{"compound": "MnCo2Al4", "space_group": "I4/mmm", "method": "DFT-r2SCAN", "density [g/cc]": 5.27, "energy relative to competing phases [meV atom⁻¹]": 27, "E_coh [eV per atom]": 4.27, "total DOS at the Fermi energy [per eV per atom]": 0.28}
{"compound": "hexagonal Ce3Al", "method": "DFT-r2SCAN", "density [g/cc]": 7.03, "energy relative to competing phases [meV atom⁻¹]": 17, "E_coh [eV per atom]": 4.09, "total DOS at the Fermi energy [per eV per atom]": 1.79, "experiment": "density = 6.342 g/cm³ (hexagonal, X-ray density)"}
{"compound": "intermetallic Mg2NiZn3", "space_group": "R-3m", "method": "DFT-r2SCAN", "density [g/cc]": 5.62, "energy relative to competing phases [meV atom⁻¹]": -39, "E_coh [eV per atom]": 2.33, "total DOS at the Fermi energy [per eV per atom]": 0.29}
{"compound": "YTa2N4 (yttrium tantalum nitride)", "space_group": "Cmcm", "method": "DFT-r2SCAN", "density [g/cc]": 10.30, "energy relative to competing phases [meV atom⁻¹]": -86, "E_coh [eV per atom]": 7.17, "total DOS at the Fermi energy [per eV per atom]": 0.16}
{"compound": "In3VO6 (indium vanadium oxide)", "space_group": "Ia-3", "method": "DFT-r2SCAN", "density [g/cc]": 6.57, "energy relative to competing phases [meV atom⁻¹]": 45, "E_coh [eV per atom]": 4.90}
{"compound": "intermetallic NaHgIn", "space_group": "Pnma", "method": "DFT-r2SCAN", "density [g/cc]": 7.23, "energy relative to competing phases [meV atom⁻¹]": -2, "total DOS at the Fermi energy [per eV per atom]": 0.27}
{"compound": "TaVO5 (tantalum vanadium oxide)", "space_group": "Pnma", "method": "DFT-r2SCAN", "density [g/cc]": 4.50, "energy relative to competing phases [meV atom⁻¹]": -39, "E_coh [eV per atom]": 6.67}
{"compound": "alpha-Ta2C", "method": "DFT-r2SCAN", "density [g/cc]": 15.01, "E_coh [eV per atom]": 8.49, "total DOS at the Fermi energy [per eV per atom]": 0.21, "experiment": "density = 15.1 g/cm³ (298 K); Ta2C (hexagonal): cohesive energy = 8.58 eV per atom (atomization energy from thermochemical data at 298 K)"}
{"compound": "N2O", "space_group": "Pnma", "method": "rev-vdW-DF2", "density [g/cc]": 1.52, "energy relative to competing phases [meV atom⁻¹]": 190, "experiment": "N2O (solid, Pa-3): density = 1.605 g/cm³ (78 K)"}
{"compound": "SrZn2N2 (strontium zinc nitride)", "space_group": "P-3m1", "method": "DFT-r2SCAN", "density [g/cc]": 6.10, "energy relative to competing phases [meV atom⁻¹]": -5, "E_coh [eV per atom]": 3.29}
{"compound": "AgGa5Se4S4", "space_group": "P-42m", "method": "r2SCAN+rVV10", "density [g/cc]": 4.64, "energy relative to competing phases [meV atom⁻¹]": 13, "E_coh [eV per atom]": 3.63}
{"compound": "CuCr2O4 (copper chromium oxide)", "space_group": "I41/amd", "method": "r2SCAN+U", "density [g/cc]": 5.39, "energy relative to competing phases [meV atom⁻¹]": 5, "experiment": "density = 5.4 g/cm³ (tetragonal, 298 K)"}
{"compound": "MoP", "space_group": "P-6m2", "method": "DFT-r2SCAN", "density [g/cc]": 7.28, "energy relative to competing phases [meV atom⁻¹]": -114, "total DOS at the Fermi energy [per eV per atom]": 0.372, "experiment": "density = 7.2 g/cm³ (X-ray)"}
{"compound": "Al4C2SeS", "space_group": "P3m1", "method": "rev-vdW-DF2", "density [g/cc]": 3.13, "energy relative to competing phases [meV atom⁻¹]": 2}
{"compound": "BaPdIn3", "space_group": "Cmcm", "method": "r2SCAN+rVV10", "density [g/cc]": 7.33, "energy relative to competing phases [meV atom⁻¹]": 6, "E_coh [eV per atom]": 3.54, "total DOS at the Fermi energy [per eV per atom]": 0.35}
{"compound": "NbS2 (niobium sulfide)", "space_group": "P-6m2", "method": "r2SCAN+rVV10", "density [g/cc]": 4.42, "energy relative to competing phases [meV atom⁻¹]": 0, "total DOS at the Fermi energy [per eV per atom]": 0.49, "experiment": "NbS2 (rhombohedral, R3m): density = 4.4 g/cm³ (298 K)"}
{"compound": "double perovskite Sr2EuSbO6", "method": "DFT-r2SCAN", "density [g/cc]": 6.27, "energy relative to competing phases [meV atom⁻¹]": -38, "E_coh [eV per atom]": 5.27, "experiment": "Sr2EuSbO6 (tetragonal): density = 6.3 g/cm³"}
{"compound": "intermetallic Fe13Zn3", "space_group": "Amm2", "method": "DFT-r2SCAN", "density [g/cc]": 7.95, "energy relative to competing phases [meV atom⁻¹]": 26, "E_coh [eV per atom]": 4.04, "total DOS at the Fermi energy [per eV per atom]": 0.60}
{"compound": "Th3Sb2As2", "space_group": "I213", "method": "r2SCAN+rVV10", "density [g/cc]": 9.45, "energy relative to competing phases [meV atom⁻¹]": 46, "E_coh [eV per atom]": 5.69, "total DOS at the Fermi energy [per eV per atom]": 0.02}
{"compound": "SrSi2B2O8", "space_group": "Pnma", "method": "DFT-r2SCAN", "density [g/cc]": 3.37, "energy relative to competing phases [meV atom⁻¹]": -14, "E_coh [eV per atom]": 6.56}
{"compound": "intermetallic Zr10In3Bi3", "space_group": "P-62m", "method": "r2SCAN+rVV10", "density [g/cc]": 8.47, "energy relative to competing phases [meV atom⁻¹]": -19, "E_coh [eV per atom]": 5.16, "total DOS at the Fermi energy [per eV per atom]": 0.52}
{"compound": "PtIn6Ge2O9", "space_group": "Fm-3m", "method": "r2SCAN+rVV10", "density [g/cc]": 7.64, "energy relative to competing phases [meV atom⁻¹]": -25, "E_coh [eV per atom]": 4.77}
{"compound": "Ca6BiO8", "space_group": "Fm-3m", "method": "DFT-r2SCAN", "density [g/cc]": 4.30, "energy relative to competing phases [meV atom⁻¹]": 51, "E_coh [eV per atom]": 5.26, "total DOS at the Fermi energy [per eV per atom]": 0.23}
{"compound": "MnO2 (manganese oxide)", "space_group": "P-31m", "method": "r2SCAN+U", "density [g/cc]": 5.32, "energy relative to competing phases [meV atom⁻¹]": 73, "experiment": "MnO2 (pyrolusite, P42/mnm): density = 5.233 g/cm³ (298 K, X-ray cell volume)"}
{"compound": "TlCaAsO4·6H2O", "space_group": "Pmn21", "method": "r2SCAN+rVV10", "density [g/cc]": 3.12, "energy relative to competing phases [meV atom⁻¹]": 3, "E_coh [eV per atom]": 3.90}
{"compound": "Zr4NiZn", "space_group": "P4/mcc", "method": "DFT-r2SCAN", "density [g/cc]": 7.06, "energy relative to competing phases [meV atom⁻¹]": 22, "E_coh [eV per atom]": 5.05, "total DOS at the Fermi energy [per eV per atom]": 1.09}
{"compound": "double perovskite Ba2InNbO6", "method": "DFT-r2SCAN", "density [g/cc]": 6.70, "energy relative to competing phases [meV atom⁻¹]": -61, "E_coh [eV per atom]": 5.88}
{"compound": "Ag3AsS4", "space_group": "Pmn21", "method": "r2SCAN+rVV10", "density [g/cc]": 5.02, "energy relative to competing phases [meV atom⁻¹]": 10, "E_coh [eV per atom]": 3.24}
{"compound": "AgSe2 (silver selenide)", "space_group": "Pnnm", "method": "DFT-r2SCAN", "density [g/cc]": 6.25, "energy relative to competing phases [meV atom⁻¹]": -22, "E_coh [eV per atom]": 2.73, "total DOS at the Fermi energy [per eV per atom]": 0.44}
{"compound": "K2CaP2O6", "space_group": "R-3m", "method": "DFT-r2SCAN", "density [g/cc]": 2.77, "energy relative to competing phases [meV atom⁻¹]": 5, "E_coh [eV per atom]": 5.15}
{"compound": "Sn5Te6 (tin telluride)", "space_group": "R-3m", "method": "DFT-HSE06", "density [g/cc]": 6.34, "energy relative to competing phases [meV atom⁻¹]": 12}
{"compound": "BeFe2O4 (beryllium iron oxide)", "space_group": "Pnma", "method": "r2SCAN+U", "density [g/cc]": 4.64, "energy relative to competing phases [meV atom⁻¹]": 29}